## monoclinic Sn2SeS (Cm)
HSE06 results
remark: doubtful: it includes the strain energy of another functional's geometry
energy of mixing from SnS and SnSe in the I4/m structure: 5.624 meV/atom